At the SevenNet-l3i5 (machine-learned potential) level, orthorhombic SrAsF (#63) (remark: doubtful: it relaxed to a cell whose proportions differ from the given one's by over 8%) shows a lowest optical phonon at the zone centre (negative if imaginary) of 49.40 cm⁻¹. At the PBEsol level, tetragonal La2Ru3CoPb4 (#115) shows a lowest optical phonon at the zone centre (negative if imaginary) of 29.87 cm⁻¹. At the MACE-MPA-0 (machine-learned potential) level, monoclinic ordered Sr0.5Ca0.5S2 (#12) shows a lowest optical phonon at the zone centre (negative if imaginary) of 49.21 cm⁻¹. According to MACE-MPA-0 (machine-learned potential), tetragonal Hf3Fe2Cu (#123) has a lowest optical phonon at the zone centre (negative if imaginary) of 52.46 cm⁻¹. At the PBEsol level, In3GaN4 (P3m1) shows a lowest optical phonon at the zone centre (negative if imaginary) of 63.36 cm⁻¹. At the PBEsol level, rhombohedral TiBi2FeO6 (#146) shows a lowest optical phonon at the zone centre (negative if imaginary) of 78.93 cm⁻¹. At the rVV10 level, monoclinic C2H6Br2SSe (#14) (under an applied pressure of 0.5 GPa) shows a lowest optical phonon at the zone centre (negative if imaginary) of 15.79 cm⁻¹. According to LDA, Ge (C2/m) has a lowest optical phonon at the zone centre (negative if imaginary) of 50.00 cm⁻¹. At the PBEsol level, cubic MgLi3 (#221) (cell parameters taken from MgGa3) shows a lowest optical phonon at the zone centre (negative if imaginary) of 236.9 cm⁻¹. According to PBEsol, FeRu3 (I4/mmm) (remark: not the ground state) has a lowest optical phonon at the zone centre (negative if imaginary) of 146.8 cm⁻¹. At the PET-OMat-S (machine-learned potential) level, orthorhombic MoTi3NiSi7 (#25) shows a lowest optical phonon at the zone centre (negative if imaginary) of -100.9 cm⁻¹. According to MACE-MPA-0 (machine-learned potential), trigonal TaMo2Si3C6 (#156) has a lowest optical phonon at the zone centre (negative if imaginary) of -98.22 cm⁻¹. According to PBEsol, tetragonal Sc2AsBi (#123) has a lowest optical phonon at the zone centre (negative if imaginary) of 67.73 cm⁻¹. At the PBEsol level, tetragonal Mg2CdHgTe4 (#82) shows a lowest optical phonon at the zone centre (negative if imaginary) of 31.36 cm⁻¹. According to PBEsol, Rh4AgCu (Amm2) has a lowest optical phonon at the zone centre (negative if imaginary) of 97.16 cm⁻¹. According to PET-OMat-S (machine-learned potential), ZnAsP (I212121) has a lowest optical phonon at the zone centre (negative if imaginary) of 74.43 cm⁻¹. According to PBEsol, monoclinic Ni3Ag2Cu2 (#12) has a lowest optical phonon at the zone centre (negative if imaginary) of 113.1 cm⁻¹. According to SevenNet-l3i5 (machine-learned potential), tetragonal Ca2MgSi2Se7 (#113) has a lowest optical phonon at the zone centre (negative if imaginary) of 16.91 cm⁻¹. At the PBEsol level, triclinic Pd2Cu13 (#2) shows a lowest optical phonon at the zone centre (negative if imaginary) of 103.0 cm⁻¹. At the PET-OMat-S (machine-learned potential) level, tetragonal Ba2VO4 (#139) shows a lowest optical phonon at the zone centre (negative if imaginary) of 95.16 cm⁻¹. According to PBEsol, orthorhombic Hf2Al (#63) has a lowest optical phonon at the zone centre (negative if imaginary) of 67.54 cm⁻¹. According to PBEsol, cubic LiBa2O6Br (#225) has a lowest optical phonon at the zone centre (negative if imaginary) of 125.2 cm⁻¹ and a birefringence (extraordinary less ordinary index) of 0.000. At the PBEsol level, orthorhombic PtSeO4 (#63) shows a lowest optical phonon at the zone centre (negative if imaginary) of 75.03 cm⁻¹. At the HSE06 level, hexagonal Mg6ZnGa2 (#189) shows a lowest optical phonon at the zone centre (negative if imaginary) of 61.94 cm⁻¹. According to SevenNet-l3i5 (machine-learned potential), SrCu3O4 (Pm-3n) has a lowest optical phonon at the zone centre (negative if imaginary) of 140.5 cm⁻¹. At the PET-OMat-S (machine-learned potential) level, orthorhombic Hf2TiMoN2 (#38) shows a lowest optical phonon at the zone centre (negative if imaginary) of 38.39 cm⁻¹. At the r2SCAN level, a freestanding sheet of tin monoselenide (SnSe) (biaxially strained in plane by +3%) (remark: doubtful: it relaxed to a cell whose proportions differ from the given one's by over 8%) shows a lowest optical phonon at the zone centre (negative if imaginary) of 57.54 cm⁻¹. At the PET-MAD-S 1.6+D3(BJ) (machine-learned potential) level, triclinic C18H10Cl2O2S2 (#2) (-3.6% uniaxial deformation along [100]) shows a lowest optical phonon at the zone centre (negative if imaginary) of 51.14 cm⁻¹. According to PBEsol, MnCoAl (I4mm) has a lowest optical phonon at the zone centre (negative if imaginary) of 238.1 cm⁻¹. According to MACE-MPA-0 (machine-learned potential), orthorhombic InGa3AsSb3 (#38) has a lowest optical phonon at the zone centre (negative if imaginary) of 41.34 cm⁻¹. At the PBEsol level, MgZn2O3 (P3m1) shows a lowest optical phonon at the zone centre (negative if imaginary) of 54.88 cm⁻¹. According to PBEsol, tetragonal CuGaSiTe4 (#82) has a lowest optical phonon at the zone centre (negative if imaginary) of 57.97 cm⁻¹.